Computed values

When Sn_In with added H near the a-Al2O3/a-In3GaZn2O8 interface (0.0 Å deep in a-Al2O3, measured from interface 1) is calculated with TASK (remark: one site in one model; one charge is only metastable; the glass itself may hold the carrier; the same calculation in HSE06 missed its lab check), the Fermi level above the amorphous In3GaZn2O8 VBM at which charge states +2 and +1 have equal formation energy is 2.92 eV and the Fermi level above the amorphous In3GaZn2O8 VBM at which charge states +2 and 0 have equal formation energy is 2.27 eV.
We ran rev-vdW-DF2 on the transition state for diffusion of C into the stepped Mo(321) surface (C coverage 1.8 atoms/nm², between the most stable subsurface sites at depths of up to 2.15 Å and 2.15–4.3 Å) and found that its vertical position of C above the clean surface's outermost atoms is -3.72 angstrom, its closest carbon–molybdenum contact distance is 1.98 angstrom and its QTAIM charge of C is -1.25 e.
When the APB on (110) in SiC (F-43m, no. 216) (periodic faults 29 Å apart, at +2% equibiaxial in-plane strain, after lateral sliding from ideal registry) is calculated with TASK on r2SCAN geometries (remark: not checked against measurements; a shift away from the gap comes only from the repetition; not converged with the faults' spacing), the theoretical bandgap narrowing is 0.877 eV, the valence-band offset relative to the perfect crystal (positive when the edge is higher) is 0.902 eV and the CBM shift relative to the perfect crystal is 0.025 eV.
When an O atom (bonded to 2 In and 1 Ga; 3.94 Å from the defect) at an O vacancy (charge 0; the missing O was bonded to 1 In and 3 Zn; nearest metals Zn at 1.8 Å, In at 1.9 Å, Zn at 2.3 Å and Zn at 2.7 Å) in low-density amorphous structure of InGaZnO4 at 5.24 grams per cubic centimetre is calculated with LAK on r2SCAN geometries (remark: such values missed their lab check; a learned potential made the glass), the C_Q(¹⁷O) is 2.81 MHz.
We ran r²SCAN on Cu on Ti's site in Ti (P63/mmc) (remark: not checked against measurements) and found that its heat of solution of Cu from bulk copper is 0.20 eV.
When a native Pt interstitial (Pt_i) in Pt2Si (I4/mmm, no. 139) is calculated with RPBE + transition-state theory with r2SCAN vibrations (remark: the same calculation in r2SCAN missed its lab check on diffusion in compounds), the lg D of the defect itself, ⊥ c, 300 °C, D in cm² s⁻¹ is -8.0.
We ran ωB97M-V//ωB97X-D3(BJ) on the gas-phase dissociative electron attachment e⁻ + AcOMe → CH3CO + OCH3⁻ (parent molecule: methyl acetate) (remark: not checked against measurements) and found that its thermodynamic threshold energy at 0 K is 2.75 eV.
We ran LC-ωPBE-D3(BJ)/SMD//B3LYP-D4 on the aqueous reaction between the HF2⁻ anion and Si(OH)3-CH(SiH3)2 (a cluster analogue of SiC or SiCO) that breaks the Si–C linkage (3 additional explicit water molecules, 1 M etchant, associative mechanism) (remark: this method missed its lab check; the change with temperature is unreliable) and found that its log10 of the per-bond transition state theory rate in s⁻¹ at 80 °C in 1 M etchant is -9.0.
When a neutral Si vacancy defect (Vac_Si) in RhSi (Pnma, no. 62) (Si chemical potential set to that of the pure element) is calculated with PBEsol on rescaled r2SCAN geometries (remark: not checked against measurements), the formation energy E_f is 3.3 eV.
We ran r2SCAN on r2SCAN+rVV10 geometries on a Br atom (bonded to Si; one of 2 alike) of gaseous dibromosilane (SiH2Br2) (isolated molecule) and found that its ground-state QTAIM charge of Br is -0.69 e and its QTAIM charge of Br in the presence of the core hole, including the hole's charge is 0.09 e.
When gaseous YMe(OH) (name: hydroxo(methyl)yttrium) is calculated with ωB97M-V//ωB97X-D3(BJ) (remark: not checked against measurements), the EA_adiab is 0.83 eV.
When BCl3 adsorbed on amorphous Si3N4 (NH2: 4.3 nm⁻², NH: 4.3 nm⁻²) (associative (non-dissociative) adsorption at 0.86 nm⁻²) is calculated with RPBE-D3//r2SCAN+rVV10 (remark: not checked against measurements; one small patch, and a learned potential made the glass; the surface is metastable, as it has a lower form), the binding energy to the surface (negative if bound) is -1.62 eV.
When the reaction NH3* + O* → NH2* + OH* on Si-terminated TaSi2(10-12) is calculated with harmonic transition-state theory on RPBE//rev-vdW-DF2 (remark: the surface itself rearranges; the barrier may be too low, as DFT didn't follow the whole path), the log₁₀(k1/s⁻¹), forward step, per site with θ = 1 for each adsorbed reactant, T = 200 °C is 6.0, the log₁₀(k1/s⁻¹), forward step, per site with θ = 1 for each adsorbed reactant, T = 300 °C is 7.1 and the log₁₀(k1/s⁻¹), forward step, per site with θ = 1 for each adsorbed reactant, T = 400 °C is 7.9.
When an In atom (bonded to 6 O at 2.12 to 2.41 Å) in amorphous In-Ga-Zn oxide (In:Ga:Zn = 5:1:6) (defect-free, quenched sample 4) is calculated with r2SCAN with semicore states (remark: such values missed their lab check, which had only other elements; a learned potential made the glass), the ¹¹⁵In quadrupole coupling C_Q (eQV_zz/h) is -139 MHz.
We ran ωB97M-V/SMD//B3LYP-D4 on the first intermediate in the aqueous cleavage of the Ge-O bond of Ge(OH)3-OSiH3 (a cluster model of SiGe's oxide) by H3PO4 (3 further explicit waters, etchant at 1 mol/L, associative path; at this point: adduct) and found that its Wiberg bond index of the Ge–O bond to the leaving group is 0.62, its intrinsic atomic orbital (IAO) charge on the Ge center is 1.74 e and its IAO partial charge of the leaving oxygen atom is -1.01 e.
We ran LAK on r2SCAN geometries on an In atom (neighbours O at 2.09, 2.14, 2.16, 2.18, 2.21 and 2.31 Å; nearest metal In at 3.16 Å; 4.62 Å from the defect) at an O vacancy (charge +1; the missing O was bonded to 1 In, 2 Ga and 1 Zn; nearest metals Ga at 1.8 Å, In at 1.9 Å, Ga at 2.5 Å, Zn at 2.6 Å and Ga at 3.8 Å) in amorphous In-Ga-Zn oxide (In:Ga:Zn = 1:2:1) (remark: not checked against measurements; a learned potential made the glass; the isotropic part lacks core polarization; this form is never the stable one in HSE06) and found that its ¹¹⁵In hyperfine tensor average (Axx + Ayy + Azz)/3 is 67.5 MHz, its principal value of A(¹¹⁵In) with the smallest magnitude is 64.5 MHz, its intermediate-magnitude principal value of the ¹¹⁵In hyperfine tensor is 64.8 MHz and its principal value of A(¹¹⁵In) with the largest magnitude is 73.1 MHz.